| Formula | Space group | Case | Method | Remark | Result |
|---|---|---|---|---|---|
| ZrSiS4 | I41/amd, tetragonal | at 1 GPa | hybrid DFT (HSE06) | - | a-axis length 8.262 Å; lattice parameter c 7.315 Å; density 3.293 g/cm^3; average nearest-neighbour interatomic distance 2.195 Å; shortest S–X distance (X in the first shell) 2.105 Å; maximum distance from S to its first-shell neighbors 2.105 Å |
| Lu4AlSiNO8 | P21/c, monoclinic | - | r²SCANh | - | theoretical smallest direct gap 5.197 eV |
| ordered Sn0.5Ge2.5Pb | Pmm2, orthorhombic | -2.25% uniaxial strain along [001] | DFT (r2SCAN) | - | theoretical electronic band gap 0.00 eV |
| silicon(IV) chloride | I-43m, cubic | at 1.5 GPa | r²SCAN+rVV10 | - | me* 0.77 m₀ |
| Sr2Au3AlGe4 (strontium gold aluminum germanide) | P-4m2, tetragonal | +1.6% uniaxial strain along [001] | DFT (r2SCAN) | - | N(E) within ~0.2 eV of EF 0.283 states/eV per atom |
| Ta2BSe2 | R-3m, rhombohedral | - | LAK | - | N(E) within ~0.2 eV of EF 0.280 states/eV per atom |
| C6H4N2Se | P21/c, monoclinic | at 1.5 GPa | DD-RSH-CAM | - | theoretical electronic band gap 5.50 eV |
| Al4Se4TeS | Pmm2 | +3% biaxial strain in the (100) plane, other dimensions held | DFT (r2SCAN) | - | theoretical smallest direct gap 2.799 eV |
| BaLaNiRuO6 | I-4, tetragonal | - | mBEEF | - | maximum atom-resolved spin moment 2.061 μB |
| monoclinic benzene (C6H6) | P21/c, monoclinic | +3% biaxial strain in the (001) plane | rVV10 | - | strain energy 0.619 meV/atom; avg. in-plane stress (+ = tension) 0.349 GPa |
| HgBeS2 (mercury beryllium sulfide) | R3m, rhombohedral | - | DFT (PBEsol) | - | ΔEf -0.49 eV atom⁻¹ |
| Heusler MnCo2Ge | - | +2% biaxial strain in the (111) plane, other dimensions held | HISS | doubtful | strain energy 7.972 meV/atom; avg. in-plane stress (+ = tension) 4.557 GPa |
| K2YAsO4 | P2/m, monoclinic | - | hybrid DFT (HSE06) | doubtful: it includes the strain energy of another functional's geometry | ΔEf -1.92 eV atom⁻¹ |
| CsGeN | P4/nmm, tetragonal | - | DFT (PBEsol) | doubtful: the cells may differ in a second way, such as a distortion that only some of them made, so their differences needn't come from the stated change | me* 1.59 m₀ |
| ordered Ta0.5Nb0.5Mo4 | P4/m, tetragonal | -0.5% biaxial strain in the (100) plane | DFT (PBEsol) | - | theoretical electronic band gap 0.00 eV |
| Hf4ZrBN4 | I4/m, tetragonal | - | DFT-LDA | doubtful: it includes the strain energy of another functional's geometry | ΔEf -1.87 eV atom⁻¹ |
| intermetallic BaLiPt | P4/nmm, tetragonal | - | SOGGA | doubtful | N(E) within ~0.2 eV of EF 0.474 states/eV per atom |
| Sr3MoO6 (strontium molybdenum oxide) | P21/c, monoclinic | -1% biaxial strain in the (100) plane | DFT (r2SCAN) | - | strain energy 1.535 meV/atom; avg. in-plane stress (+ = tension) -1.489 GPa |
| intermetallic ZrTaRu2 | P4/mmm, tetragonal | +2.4% uniaxial strain along [100] | r²SCAN+D3(BJ)-ATM | - | N(E) within ~0.2 eV of EF 0.855 states/eV per atom; mean carrier speed at the Fermi energy 3.175 10⁵ m/s; uniaxial stress (tension positive) 2.797 GPa |
| Ruddlesden-Popper distrontium stannate | I4/mmm, tetragonal | at 6 GPa | hybrid DFT (HSE06) | - | volume change -4.255 % |
| cerium oxide fluoride | P4/nmm, tetragonal | - | DFT (PBEsol) | - | ΔEf -3.63 eV atom⁻¹ |
| HfZrIr6B (hafnium zirconium iridium boride) | F-43m, cubic | -1.5% biaxial strain in the (001) plane | DFT (r2SCAN) | - | N(E) within ~0.2 eV of EF 0.357 states/eV per atom; strain energy 11.78 meV/atom; avg. in-plane stress (+ = tension) -8.817 GPa |
| intermetallic Sr4AgCu3 | Pmm2, orthorhombic | - | DFT (r2SCAN) | - | a-axis length 4.454 Å; unit-cell edge length b 4.506 Å; lattice parameter c 11.62 Å; density 4.620 g/cm^3; average nearest-neighbour interatomic distance 2.895 Å; shortest Cu–X distance (X in the first shell) 2.533 Å |
| HfTa2C (hafnium tantalum carbide) | Cmmm, orthorhombic | - | DFT (r2SCAN) | - | maximum distance from Ta to its first-shell neighbors 2.141 Å |